Computed values

Formula	Space group	System	Theory	Remark	E<sub>surf</sub> [J/m2]
yttrium copper zinc telluride (YCuZn<sub>2</sub>Te<sub>4</sub>)	R3m, no. 160	(0001) surface	r²SCAN+rVV10	may be polar	0.61